Calculated properties

compound & case & functional & remark & result \\
\hline
F⁻ attack on SiF$_{3}$-H in water with cleavage of the Si–H bond & 3 additional explicit water molecules, 1 M etchant, associative mechanism & DLPNO-CCSD(T)/CBS//B3LYP-D4 plus ωB97M-V/SMD solvation & this method missed its lab check; the change with temperature is unreliable & decadic logarithm of the Eyring–Polanyi rate per bond in s⁻¹ at 80 °C with etchant at 1 mol dm⁻³ -0.7 \\
acid hydrolysis of the Si–C bond in the low-k organosilicate cluster model SiF$_{3}$-CH$_{3}$ by aqueous H$_{3}$O⁺ & no further explicit waters, etchant at 1 mol/L, direct path with no adduct & ωB97M-V/C-PCM//B3LYP-D4 & this method missed its lab check; the change with temperature is unreliable; with so few waters the separated reactants lie too high, so the etchant seems too reactive & decadic logarithm of the Eyring–Polanyi rate per bond in s⁻¹ at 80 °C with etchant at 1 mol dm⁻³ -14.6; decadic logarithm of the Eyring–Polanyi rate per bond in s⁻¹ at 160 °C with etchant at 1 mol dm⁻³ -10.5 \\
Si–N bond cleavage by HF$_{2}$⁻ at Si(OH)$_{2}$-NH in the Si(OH)$_{2}$NH(SiH$_{2}$NH) ring (silicon nitride cluster model) in aqueous solution & 3 additional explicit water molecules, 1 M etchant, associative mechanism & LC-ωPBE-D3(BJ)/SMD//B3LYP-D4 & this method missed its lab check; the change with temperature is unreliable; ωB97M-V's Si-N barriers are far below those from measured etch rates & decadic logarithm of the Eyring–Polanyi rate per bond in s⁻¹ at 80 °C with etchant at 1 mol dm⁻³ 4.7 \\
aqueous cleavage of the Ge-Ge bond of Ge(GeH3)(OH)2-GeH3 (a cluster model of germanium) by acid hydrolysis with H3O⁺ & 1 M etchant, +3 explicit H2O, direct reaction, no adduct formed & r2SCAN-D4/SMD//B3LYP-D4 & this method missed its lab check; the change with temperature is unreliable; probably too high, as the hydronium must stay beside the bond; ωB97M-V's barriers for Ge and SiGe are far above those from measured etch rates & decadic logarithm of the Eyring–Polanyi rate per bond in s⁻¹ at 80 °C with etchant at 1 mol dm⁻³ -13.5; decadic logarithm of the Eyring–Polanyi rate per bond in s⁻¹ at 160 °C with etchant at 1 mol dm⁻³ -10.6 \\
the aqueous cleavage of the Ge-Ge bond of Ge(GeH3)(SiH3)(OH)-GeH3 (a cluster model of SiGe) by HF2⁻ & 3 further explicit waters, etchant at 1 mol/L, direct path with no adduct & ωB97M-V/C-PCM//B3LYP-D4 & this method missed its lab check; the change with temperature is unreliable; ωB97M-V's barriers for Ge and SiGe are far above those from measured etch rates & decadic logarithm of the Eyring–Polanyi rate per bond in s⁻¹ at 80 °C with etchant at 1 mol dm⁻³ -11.1 \\
Ge–H bond-breaking reaction of GeH(SiH$_{3}$)$_{2}$–H, a cluster model for SiGe, with HF$_{2}$⁻(aq) & 1 M etchant, +3 explicit H2O, direct reaction, no adduct formed & r2SCAN-D4/SMD//B3LYP-D4 & this method missed its lab check; the change with temperature is unreliable; ωB97M-V's barriers for Ge and SiGe are far above those from measured etch rates & decadic logarithm of the Eyring–Polanyi rate per bond in s⁻¹ at 80 °C with etchant at 1 mol dm⁻³ -6.7 \\
Hf(OH)$_{3}$–OHf(OH)$_{3}$ + H$_{3}$O⁺(aq) (Hf–O acid hydrolysis, HfO$_{2}$ cluster model) & no further explicit waters, etchant at 1 mol/L, hydrolysis & r2SCAN-D4/SMD//B3LYP-D4 & this method missed its lab check; the change with temperature is unreliable; the metal has fewer neighbors than in many solids, so may react far more easily than its film; the metal may hold too few waters; with so few waters the separated reactants lie too high, so the etchant seems too reactive; ωB97M-V's barriers on metals are below measured ones; forms with a further bridge, which can be much lower, were left out & decadic logarithm of the Eyring–Polanyi rate per bond in s⁻¹ at 80 °C with etchant at 1 mol dm⁻³ 3.4; decadic logarithm of the Eyring–Polanyi rate per bond in s⁻¹ at 160 °C with etchant at 1 mol dm⁻³ 5.1 \\
aqueous cleavage of the Zn-O bond of Zn(OH)(H2O)2-OZn(OH)(H2O)2 (a cluster model of an oxide of In, Ga, Zn or Sn, such as IGZO or ITO) by F⁻ & 3 added explicit waters, c(etchant) = 1 mol/L, via initial addition of the new group to the metal & LC-ωPBE-D3(BJ)/SMD//B3LYP-D4 & this method missed its lab check; the change with temperature is unreliable; the metal has fewer neighbors than in many solids, so may react far more easily than its film; the metal may hold too few waters; ωB97M-V's barriers on metals are below measured ones; forms with a further bridge, which can be much lower, were left out & decadic logarithm of the Eyring–Polanyi rate per bond in s⁻¹ at 80 °C with etchant at 1 mol dm⁻³ 6.0 \\
HF attack on the phosphosilicate glass (PSG) model cluster PO(OH)$_{2}$-OPO(OH)$_{2}$ in water with rupture of the P–O bond & 3 additional explicit water molecules, 1 M etchant, associative mechanism & ωB97M-V/C-PCM//B3LYP-D4 & this method missed its lab check; the change with temperature is unreliable & decadic logarithm of the Eyring–Polanyi rate per bond in s⁻¹ at 80 °C with etchant at 1 mol dm⁻³ 0.2 \\
HF-induced Si–O bond scission in Si(CH$_{3}$)$_{2}$F–OSiH$_{3}$ (low-k OSG cluster model) in water & 3 additional explicit water molecules, 1 M etchant, associative mechanism & r2SCAN-D4/SMD//B3LYP-D4 & this method missed its lab check; the change with temperature is unreliable & decadic logarithm of the Eyring–Polanyi rate per bond in s⁻¹ at 80 °C with etchant at 1 mol dm⁻³ 1.9 \\
reaction in which the HF$_{2}$⁻ anion in water splits the Si–N bond of SiF-NH at one vertex of a Si$_{4}$(NH)$_{6}$ cage mimicking silicon nitride (all other vertices bearing H) & 3 additional explicit water molecules, 1 M etchant, associative mechanism & PBE0-D3(BJ)/SMD//B3LYP-D4 & this method missed its lab check; the change with temperature is unreliable; ωB97M-V's Si-N barriers are far below those from measured etch rates & decadic logarithm of the Eyring–Polanyi rate per bond in s⁻¹ at 80 °C with etchant at 1 mol dm⁻³ 5.5 \\
oxidation of the Si–H bond in the silicon cluster model SiH(SiH$_{3}$)$_{2}$–H by aqueous Cl$_{2}$ & 3 extra explicit waters, c(etchant) = 1 mol/L, oxidation in one step & r2SCAN-D4/SMD//B3LYP-D4 & this method missed its lab check; the change with temperature is unreliable & decadic logarithm of the Eyring–Polanyi rate per bond in s⁻¹ at 80 °C with etchant at 1 mol dm⁻³ 5.1 \\
cleavage of the Si-N bond in Si(NH$_{2}$)$_{3}$-NHSiH$_{3}$ (Si3N4 cluster model) by aqueous HF in the presence of H$_{3}$PO$_{4}$ & reactants plus 3 explicit H2O, preformed etchant complex conc. 1 M, associative mechanism & ωB97M-V/C-PCM//B3LYP-D4 & this method missed its lab check; the change with temperature is unreliable; probably overstates the barrier, as another protonated group would leave first; ωB97M-V's Si-N barriers are far below those from measured etch rates & base-10 logarithm of the per-bond Eyring rate in s⁻¹ at 80 °C and a pre-associated etchant concentration of 1 mol L⁻¹ -2.8; base-10 logarithm of the per-bond Eyring rate in s⁻¹ at 160 °C and a pre-associated etchant concentration of 1 mol L⁻¹ 0.3 \\
F⁻-induced Ge–Si bond scission in the SiGe model cluster Ge(OH)$_{3}$-SiH$_{3}$ in water & 3 additional explicit water molecules, 1 M etchant, associative mechanism & ωB97M-V/C-PCM//B3LYP-D4 & this method missed its lab check; the change with temperature is unreliable; ωB97M-V's barriers for Ge and SiGe are far above those from measured etch rates & decadic logarithm of the Eyring–Polanyi rate per bond in s⁻¹ at 80 °C with etchant at 1 mol dm⁻³ -7.4 \\
oxidation of the Ga–As bond in GaAs (modeled as the cluster Ga(OH)$_{2}$(H$_{2}$O)-AsH$_{2}$) by H$_{2}$O$_{2}$ together with H$_{3}$O⁺ in water & extra explicit H2O: 3, etchant: 1 M and preassociated, oxidation: multistep & r2SCAN-D4/SMD//B3LYP-D4 & this method missed its lab check; the change with temperature is unreliable; B3LYP-D4 and ωB97M-V disagree, so the saddle may be misplaced; the metal has fewer neighbors than in many solids, so may react far more easily than its film; the metal may hold too few waters; ωB97M-V's barriers on metals are below measured ones & base-10 logarithm of the per-bond Eyring rate in s⁻¹ at 80 °C and a pre-associated etchant concentration of 1 mol L⁻¹ 3.7 \\
F⁻-induced cleavage of the Si–O bond in a SiF$_{3}$-OGe(OH)$_{3}$ cluster representing the oxide of SiGe in water & 3 additional explicit water molecules, 1 M etchant, associative mechanism & PBE0-D3(BJ)/SMD//B3LYP-D4 & this method missed its lab check; the change with temperature is unreliable & decadic logarithm of the Eyring–Polanyi rate per bond in s⁻¹ at 80 °C with etchant at 1 mol dm⁻³ 6.5 \\